Zn-based ZIF with Cl at ring position 2 and H at ring positions 4 and 5 by PBE-D3 => RI 1.352, ε(0) 2.08, mass density 1.07 g/cm3